Calculated properties

- tetragonal Zn5NbSc4 [P4/mmm, #123]: r2SCAN imaginary dielectric function ε_2 (interband only) at 3 eV 14, imaginary dielectric function ε_2 (interband only) at 5 eV 6.8